Calculated properties

We ran ωB97X-D3(BJ) on gaseous SeEtF⁺ (doublet, cation of: ethylfluoroselenium) and found that its r(Se-C) (center to ligand) is 1.907 Å, its internuclear separation R(Se–F) is 1.689 Å and its C-Se-F bond angle is 98 degrees.

When the reaction O-SiH(NMe2)2* + H2O + H2O → O-SiH(NMe2)(OH)* + HNMe2 + H2O (co-reactant's ligand exchange; following O-H* + SiH(NMe2)3 → O-SiH(NMe2)2* + HNMe2; the grafted Si is bonded to one O of the surface) on α-cristobalite SiO2(101) with 4.9 single silanols per nm² (1.63 nm² cell) is calculated with r2SCAN+rVV10 (remark: this method missed its lab check on barriers), the barrier height referenced to the adsorbed state is 0.94 eV, the TS energy vs. separated reactants is -0.43 eV, the ΔE‡_rev (adsorbed products) is 0.75 eV and the ΔE‡_overall, largest rise from any state to a subsequent one, desorption step included is 1.20 eV.

We ran HSE06-D3(BJ)//r2SCAN+rVV10 on the etch reaction 1/2 Al2O3(s) + 3 HCl(g) + pyridine(g) → AlCl3(py)(g) + 1.5 H2O(g) (py = pyridine) of bulk Al2O3 (space group R-3c) (remark: only r2SCAN+rVV10 has a lab check's verdict) and found that its overall energy of reaction per atom etched is -0.27 eV.

We ran transition-state theory on PBEsol with r2SCAN+rVV10's prefactor on a single Pt adatom on two layers of pseudomorphic Pt on Ir(111) (remark: not checked against measurements; the added element's arrangement is assumed) and found that its surface-diffusion hop rate per path, lowest-barrier direction, 25 °C is 9e+07 s⁻¹, its surface-diffusion hop rate per path, lowest-barrier direction, 100 °C is 6.6e+08 s⁻¹, its surface-diffusion hop rate per path, lowest-barrier direction, 250 °C is 6.4e+09 s⁻¹ and its surface-diffusion hop rate per path, lowest-barrier direction, 400 °C is 2.3e+10 s⁻¹.

We ran DFT-r2SCAN on silver impurity atoms dissolved in Ru (ruthenium) (space group #194) (remark: this method missed its lab check on differences between solutes) and found that its equilibrium vacancy-mechanism diffusion activation energy Q, measured from its lowest-energy site is 4.71 eV.

When a Zn atom (bonded to 4 O; 3.38 Å from the defect) at interstitial H (charge -1; as a hydroxyl; nearest metals Ga at 2.4 Å, Zn at 2.6 Å, In at 2.9 Å, Zn at 3.0 Å and Zn at 3.0 Å) in a-In–Ga–Zn–O with cation ratio In:Ga:Zn = 1:3:2 is calculated with HSE06 on r2SCAN geometries (remark: such values missed their lab check; a learned potential made the glass; metals trap two of the electrons, and in HSE06 such forms are almost never as stable as charge +1; includes a lasting rearrangement of the glass), the ⁶⁷Zn quadrupolar coupling constant C_Q is 25.2 MHz.

When the etch step (*F)(*O)TiF3 → the surface without it + TiF4(g) (TiF4 leaving; once the site has reacted with 4 HF) on bare anatase TiO2(101) (1.16 nm² cell) is calculated with RPBE//r2SCAN+rVV10 (remark: not checked against measurements), the net reaction energy after product desorption is 0.14 eV.

When HfCl4 adsorbed on bare Rh(111) (coverage 1.01 per nm², intact) is calculated with rev-vdW-DF2, the shortest bond from adsorbate Hf to surface Rh is 2.50 Å.

When ZrCp(NMe2)3 adsorbed on bare Co(0001) (coverage 0.68 per nm², intact) is calculated with rev-vdW-DF2 (remark: the same calculation in r2SCAN+rVV10 missed its lab check), the electronic adsorption energy ΔE_ads, exothermic negative is -1.99 eV.

When a (001) superlattice of rock-salt MgO and BeO (3 and 1 cation planes in turn, stress-free, space group P21) is calculated with r2SCAN+rVV10 (remark: not checked against measurements; functionals give different space groups), the average bond length dav of Mg is 2.084 Å, the shortest Mg bond length is 1.989 Å, the effective co-ordination number of magnesium is 5.9, the maximum displacement of magnesium atoms from their ideal sites is 0.12 Å, the average bond length dav of Be is 1.591 Å and the shortest Be bond length is 1.557 Å.

When boron replacing selenium in As1 Ge1 Se1 (space group #52) is calculated with r2SCAN+rVV10 with HSE06 band edges (remark: a charge may not be stable), the (2-/-) double acceptor level above the valence band is 1.98 eV, the (2-/-) double acceptor level below the conduction band is 0.29 eV, the (3-/2-) triple acceptor level above the valence band is 2.21 eV and the (3-/2-) triple acceptor level below the conduction band is 0.05 eV.

When Li and Sc co-doped wurtzite ZnO (4.17% and 4.17% of cation sites, respectively) (zero external stress, random alloy modelled by one Zn₄₄Li₂Sc₂O₄₈ SQS, no domain walls) is calculated with DFT-HSE06 (remark: not checked against measurements), the piezoelectric coefficient e33 is 1.23 C/m2, the piezoelectric coefficient e31 is -0.56 C/m2, the piezoelectric coefficient e15 is -0.41 C/m2 and the piezoelectric stress constant e31,f of a clamped thin film is -1.17 C/m2.

When the SiO adsorbate on the Al/Ir-terminated IrAl(110) facet is calculated with rev-vdW-DF2 (remark: a pose that displaces a surface atom is lower), the shortest Si–Ir bond length between adsorbate and surface is 2.36 Å, the shortest Si–Al bond length between adsorbate and surface is 2.85 Å and the d_O–Si of the adsorbed species is 1.53 Å.

We ran PBEsol + Boltzmann transport with a constant mean free path on HgCd2 (space group I4/mmm) (r2SCAN structure) (remark: not checked against measurements) and found that its three-axis-averaged transverse orbital Δρ/ρ(0) at Bℓ = 100 T nm (ℓ the mean free path) is 2.2 %, its three-axis-averaged transverse orbital Δρ/ρ(0) at Bℓ = 1000 T nm (ℓ the mean free path) is 46 %, its three-axis-averaged longitudinal orbital magnetoresistance at Bλ = 100 T·nm is 1.6 % and its three-axis-averaged longitudinal orbital magnetoresistance at Bλ = 1000 T·nm is 25 %.

We ran rev-vdW-DF2 on Al(N(CH3)2)2(Me-amd) adsorbed on Al-terminated RuAl(100) (Me-amd: N,N'-dimethylacetamidinate) (remark: this method missed its lab check) and found that its adsorbate binding energy (negative = attractive) is -2.89 eV and its formation energy taking Al(s), CH₄(g), NH₃(g) and H₂(g) as the reference states is 3.82 eV.

When a Zn atom (bonded to 4 O at 1.90 to 2.12 Å) in InGaZnO₄ (amorphous, quench rate = 3 K/ps) (quenched, defect-free, sample ID 7) is calculated with r2SCAN with semicore states (remark: such values missed their lab check; a learned potential made the glass), the ⁶⁷Zn quadrupolar coupling constant C_Q is 24.3 MHz.

When BF₃ adsorbed on Mo(110)-(2×1)-O with 0.5 ML O in threefold hollows (molecularly adsorbed at 0.89 per nm²) is calculated with vdW-DF2 (remark: not checked against measurements), the electronic adsorption energy ΔE_ads, exothermic negative is -0.49 eV.

When the reaction Hf(OtBu)4 → Hf(OtBu)3* + OtBu* (Hf(OtBu)4 = tetrakis(tert-butoxo)hafnium) at a full inhibitor layer of butanal (bound by butanal → C4H7O* + ½ H2; 4.0 per nm²), less one molecule per cell, on clean (110) surface of tungsten (simulation cell cross-section 1.48 nm²) is calculated with r2SCAN+rVV10 (remark: not checked against measurements; from a constrained structure, not a true saddle), the apparent activation energy relative to the separated reactants is 1.67 eV, the surface reaction barrier starting from the adsorbed state is 2.81 eV and the shift of the transition-state energy by the inhibitor, inhibited less uninhibited surface, each at its best site is 4.58 eV.

When H₃PO₄-assisted hydrolysis of the Si–N bond in the silicon nitride cluster model Si(NH₂)₂(OH)-NH₂ in aqueous solution (with 3 extra explicit water molecules and 1 M etchant, via an associative route) is calculated with B3LYP-D4/C-PCM (remark: this method missed its lab check; ωB97M-V's Si-N barriers are far below those from measured etch rates), the free energy rise between the two structures that determine the ωB97M-V barrier (25 °C) is 26.5 kJ mol⁻¹.

We ran r2SCAN with HSE06 band edges on an interstitial oxygen atom in ordered Ga₀.₁₂₅Al₀.₈₇₅N (space group #8) (alloy with an ordered atomic arrangement) (remark: a lower state may be missing; a further charge may be stable) and found that its most positive thermodynamically stable charge state is 1 e and its minimum stable charge state is -2 e.

When the reaction O-[C6H15Si]* + HfCp(NMe2)3 → O-Hf(C5H5)(NMe2)2* + [C6H15Si]NMe2 (HfCp(NMe2)3 = (cyclopentadienyl)tris(dimethylamido)hafnium) at a full inhibitor layer of butyl(dimethylamino)dimethylsilane (bound by SiMe2(nBu)(NMe2) + H* → SiC6H15* + C2H7N; 2.5 per nm²), less one molecule per cell, on a-HfO₂ slab with 6.7 surface OH per nm² (1.19 nm² slab cell, gas phase at 10 Pa) is calculated with transition-state theory on rev-vdW-DF2//r2SCAN+rVV10 (remark: not checked against measurements; from a constrained structure, not a true saddle; one patch of a glass that a learned potential made; the final products' energy is unknown; with estimated vibrations), the log10 of the site-normalized net reaction rate in s⁻¹ at 150 °C, with competing channels neglected is -42.0, the log10 of the site-normalized net reaction rate in s⁻¹ at 250 °C, with competing channels neglected is -35.1 and the log10 of the site-normalized net reaction rate in s⁻¹ at 350 °C, with competing channels neglected is -30.4.

We ran RPBE on r2SCAN+rVV10 geometries on one Ag atom on a free-standing octahedral (1T) HfSe₂ monolayer missing one Se atom from the upper face and a nearest Se atom from the lower face (remark: the same calculation in r2SCAN+rVV10 missed its lab check; the empty opening is metastable) and found that its −ΔE_ads at the most stable site, relative to the free atom is 2.27 eV, its saddle-point energy for permeation relative to the free atom is -1.02 eV, its lowest-energy-site energy with respect to an adatom on the pristine monolayer is -1.53 eV and its ΔETS for passing through the sheet (ref. adatom on pristine sheet) is -0.28 eV.

When interstitial N in C (space group Fd-3m) (charge 0, spin 1/2, about C2v symmetry, nucleus: C with 1 N at 1.38 Å and 3 C at 1.49 to 1.60 Å, 2.17 Å from the atom with the most spin, mean of 2 alike) is calculated with DFT-HSE06, the isotropic HFCC for ¹³C is 59.0 MHz, the ¹³C anisotropic hyperfine parameter b (A∥ = a + 2b) is 5.16 MHz, the site spin magnetisation (Voronoi-cell integration) is 0.036 electrons, the PAW-sphere s spin population of the atom is 0.008 electrons and the p contribution to the site's PAW-sphere spin magnetisation is 0.022 electrons.

When the gas-phase dissociative electron attachment e⁻ + Hacnac → acnac + H⁻ (parent molecule: 4-methylamino-3-penten-2-one, acnac: the neutral radical of the 4-methylamino-3-penten-2-onato ligand) is calculated with B2GP-PLYP-D3(BJ)//ωB97X-D3(BJ) (remark: not checked against measurements), the reaction threshold energy from thermochemistry at 0 K is 3.62 eV.

We ran DFT-HSE06 on Sb on P's site in free-standing monolayer phosphorene (remark: such sites, shapes and spins missed their lab check) and found that its total spin magnetisation (q = 0) is 0.0 μB, its Sb–P bond length to the nearest neighbor (q = 0) is 2.52 Å and its Sb Bader charge, charge state 0 is 0.70 e.

We ran r2SCAN ΔSCF on r2SCAN+rVV10 geometries on a Mo atom (bonded to 2 O and 2 Cl, and to N of the surface) of intact adsorbed MoO2Cl2 on bare TiN(100) surface (adsorbed at a surface density of 0.86 × 10¹⁴ per cm²) (remark: its lab check passed, but had no case like this; its calibration, in a metal, may not carry over; less sure for a transition metal in a compound) and found that its binding energy Eb of the molybdenum 3d5/2 level with respect to the Fermi energy after calibration to one experimental line is 229.16 eV.

When the gas-phase reaction P(NCO)3 → P(NCO)2 + NCO is calculated with CCSD(T)//PBE0-D3(BJ) (remark: not checked against measurements), the BDE_298 is 353.4 kJ mol⁻¹.

When the gas-phase reaction SnMe3Et → SnHMe3 + C2H4 is calculated with ωB97M-V//PBE0-D3(BJ) (remark: not checked against measurements), the one-step enthalpic barrier at 298 K is 330.6 kJ mol⁻¹, the ΔG^‡ for one step at 298 K, 1 bar is 334 kJ mol⁻¹, the ΔG^‡ for one step at 500 K, 1 bar is 334 kJ mol⁻¹ and the ΔG^‡ for one step at 700 K, 1 bar is 335 kJ mol⁻¹.

We ran r2SCAN+rVV10 on the ligand transfer F* + Al(CH3)3 → CH3* + AlF(CH3)2, which hands CH3 to a top Ca atom (originally bonded to 7 F) on CaF₂(111) surface (1.52 nm^2 surface supercell) and found that its zero-point energy correction to the pre-reaction adsorption energy is 0.07 eV.

We ran r2SCAN + a Boltzmann size-effect model on L10 PtZn (no grain boundaries, completely diffuse surface scattering, orientation average) (remark: not checked against measurements; its bulk resistivity comes from a calculation that missed its lab check) and found that its electrical resistivity at T = 295 K for a square cross-section interconnect line with 5 nm width is 24.8 micro-ohm cm, its electrical resistivity at T = 295 K for a square cross-section interconnect line with 10 nm width is 14.2 micro-ohm cm, its electrical resistivity at T = 295 K for a square cross-section interconnect line with 20 nm width is 8.72 micro-ohm cm and its electrical resistivity at T = 295 K for a square cross-section interconnect line with 50 nm width is 5.35 micro-ohm cm.

We ran r2SCAN-D4//ωB97X-D3(BJ) on gaseous CoMe2 (name: dimethylcobalt) (remark: not checked against measurements; not a one-electron transition, so may not be a spectrum's first strong band) and found that its vertical IP is 8.40 eV.

When a (001) superlattice of perovskite SrTiO3 and SrHfO3 (1 and 1 cation planes in turn, stress-free) is calculated with HSE06 on r2SCAN+rVV10 geometries (remark: not checked against measurements), the ΔE vs. 0.5 SrTiO₃ (perovskite) + 0.5 SrHfO₃ (perovskite) is 60.6 meV per formula unit.